| Compound | Case | Functional | Remark | Result |
|---|---|---|---|---|
| amorphous In-Ga mixed oxide with a molar In-to-Ga ratio of 3:1 | O atom (bonded to 2 In and 1 Ga; 2.61 Å from the defect) at an O vacancy (charge +2; the missing O was bonded to 2 In and 2 Ga; nearest metals Ga at 2.3 Å, In at 2.3 Å, Ga at 2.4 Å, In at 2.6 Å and Ga at 3.4 Å) | LAK on r²SCAN geometries | such values missed their lab check; a learned potential made the glass; includes a lasting rearrangement of the glass | C_Q(¹⁷O) 5.79 MHz |
| amorphous In-Zn mixed oxide with a molar In-to-Zn ratio of 2:1 | O atom (bonded to 2 In and 1 Zn at 1.89 to 2.21 Å), defect-free, melt-quenched sample 6 | r²SCAN with semicore states | such values missed their lab check; a learned potential made the glass | C_Q(¹⁷O) 4.51 MHz |
| amorphous In-Zn mixed oxide with a molar In-to-Zn ratio of 5:1 | O atom (bonded to 3 In; 2.31 Å from the defect) at an O vacancy (charge +2; the missing O was bonded to 3 In; nearest metals In at 2.3 Å, In at 2.4 Å, In at 2.4 Å, In at 3.2 Å and In at 3.5 Å) | LAK on r²SCAN geometries | such values missed their lab check; a learned potential made the glass; the sign means little, as η is near 1 | C_Q(¹⁷O) -4.44 MHz |
| low-density non-crystalline InGaZnO4 (mass density 5.24 g/cm³) | O atom (neighbours Ga at 1.86 Å (which has 3 O), Zn at 1.99 Å (4 O), In at 2.09 Å (5 O); 2.78 Å from the defect) at an O vacancy (charge 0; the missing O was bonded to 2 Ga and 1 Zn; nearest metals Ga at 1.3 Å, Ga at 1.5 Å, Zn at 3.1 Å, Ga at 3.9 Å and In at 3.9 Å) | HSE06 on r²SCAN geometries | such values missed their lab check; a learned potential made the glass | C_Q(¹⁷O) 5.87 MHz; EFG tensor asymmetry 0.29 |
| amorphous Ga-Zn oxide (Ga:Zn = 1:1) | O atom (bonded to 2 Ga and 1 Zn; to 2 Ga and 2 Zn without the defect; 2.86 Å from the defect) at an O vacancy holding two H (charge 0; as two H on metals; the missing O was bonded to 2 Ga and 1 Zn; nearest metals Ga at 1.7 Å, Ga at 2.9 Å, Ga at 3.1 Å, Zn at 3.6 Å and Ga at 3.7 Å) | HSE06 on r²SCAN geometries | such values missed their lab check; a learned potential made the glass; includes a lasting rearrangement of the glass | C_Q(¹⁷O) -3.00 MHz |
| Ga2O3 (amorphous) | O atom (bonded to 3 Ga; 2.23 Å from the defect) at an O vacancy (charge +2; the missing O was bonded to 3 Ga; nearest metals Ga at 1.6 Å, Ga at 2.0 Å, Ga at 2.1 Å, Ga at 3.6 Å and Ga at 3.6 Å) | r2SCAN | such values missed their lab check; a learned potential made the glass; includes a lasting rearrangement of the glass | C_Q(¹⁷O) 6.42 MHz; EFG tensor asymmetry 0.42 |
| amorphous Ga-Zn mixed oxide with a molar Ga-to-Zn ratio of 1:5 | O atom (bonded to 4 Zn; 2.88 Å from the defect) at interstitial H (charge -1; as H on metal; nearest metals Zn at 1.7 Å, Zn at 1.7 Å, Ga at 2.9 Å, Zn at 3.2 Å and Zn at 3.2 Å) | r2SCAN | such values missed their lab check; a learned potential made the glass; usually not the lowest form at this charge | C_Q(¹⁷O) -2.38 MHz; EFG tensor asymmetry 0.40 |
| amorphous In-Ga-Zn oxide (In:Ga:Zn = 10:1:1) | O atom (bonded to 2 In and 1 Ga; 2.57 Å from the defect) at interstitial H (charge -1; as H on metal; nearest metals In at 1.9 Å, In at 2.0 Å, Zn at 2.5 Å, In at 3.0 Å and In at 3.6 Å) | r2SCAN | such values missed their lab check; a learned potential made the glass; usually not the lowest form at this charge | C_Q(¹⁷O) 4.76 MHz; EFG tensor asymmetry 0.45 |
| amorphous In-Ga-Zn oxide (In:Ga:Zn = 1:3:6) | O atom (bonded to 1 Ga and 3 Zn; 3.28 Å from the defect) at interstitial H (charge +1; as a hydroxyl; nearest metals Zn at 2.4 Å, Zn at 2.4 Å, Zn at 2.5 Å, In at 2.8 Å and Ga at 2.8 Å) | LAK on r²SCAN geometries | such values missed their lab check; a learned potential made the glass; includes a lasting rearrangement of the glass | C_Q(¹⁷O) 2.57 MHz |
| amorphous In-Ga-Zn-O (In:Ga:Zn = 2:1:3) | O atom (bonded to 1 In, 1 Ga and 1 Zn; 2.87 Å from the defect) at an O vacancy holding one H (charge +1; as H on metal; the missing O was bonded to 1 Ga and 2 Zn; nearest metals Ga at 1.8 Å, Zn at 1.9 Å, Zn at 2.1 Å, Zn at 2.9 Å and Ga at 3.3 Å) | r2SCAN | such values missed their lab check; a learned potential made the glass | C_Q(¹⁷O) 4.07 MHz; EFG tensor asymmetry 0.30 |
| amorphous In-Ga-Zn-O (In:Ga:Zn = 2:3:1) | O atom (bonded to 2 In and 1 Ga; 2.55 Å from the defect) at an O vacancy (charge +2; the missing O was bonded to 2 In, 1 Ga and 1 Zn; nearest metals In at 2.3 Å, Zn at 2.3 Å, In at 2.9 Å, Ga at 2.9 Å and Ga at 3.4 Å) | HSE06 on r²SCAN geometries | such values missed their lab check; a learned potential made the glass | C_Q(¹⁷O) -3.22 MHz |
| amorphous In-Ga oxide (In:Ga = 2:1) | O atom (bonded to 1 In and 2 Ga at 1.85 to 2.14 Å), defect-free, quenched sample 3 | r²SCAN with semicore states | such values missed their lab check; a learned potential made the glass | C_Q(¹⁷O) -2.86 MHz |
| amorphous In-Ga-Zn-O (In:Ga:Zn = 3:2:1) | O atom (bonded to 2 In and 1 Ga; 3.25 Å from the defect) at an O vacancy (charge 0; the missing O was bonded to 1 In and 2 Ga; nearest metals In at 1.7 Å, Ga at 1.8 Å, Ga at 2.6 Å, Ga at 3.1 Å and In at 3.8 Å) | HSE06 on r²SCAN geometries | such values missed their lab check; a learned potential made the glass | C_Q(¹⁷O) 5.03 MHz |
| amorphous In-Ga-Zn-O (In:Ga:Zn = 5:1:3) | O atom (bonded to 1 In and 3 Zn at 1.97 to 2.24 Å), defect-free, melt-quenched sample 5 | LAK on r²SCAN geometries | such values missed their lab check; a learned potential made the glass | C_Q(¹⁷O) 2.51 MHz |
| amorphous Ga-Zn mixed oxide with a molar Ga-to-Zn ratio of 5:1 | O atom (neighbours Ga at 1.88 Å (which has 5 O), Ga at 1.88 Å (5 O), Ga at 1.93 Å (5 O); 3.79 Å from the defect) at interstitial H (charge -1; as H on metal; nearest metals Ga at 1.6 Å, Ga at 2.1 Å, Ga at 2.5 Å, Ga at 3.0 Å and Ga at 3.7 Å) | r2SCAN | such values missed their lab check; a learned potential made the glass; usually not the lowest form at this charge; includes a lasting rearrangement of the glass | C_Q(¹⁷O) 4.42 MHz; EFG tensor asymmetry 0.36 |
| amorphous In-Ga-Zn-O (In:Ga:Zn = 2:1:1) | O atom (bonded to 2 In, 1 Ga and 1 Zn; 3.35 Å from the defect) at an O vacancy holding two H (charge 0; as two H on metals; the missing O was bonded to 3 In; nearest metals In at 1.9 Å, In at 2.1 Å, In at 2.3 Å, In at 3.1 Å and Ga at 3.4 Å) | LAK on r²SCAN geometries | such values missed their lab check; a learned potential made the glass | C_Q(¹⁷O) -2.47 MHz |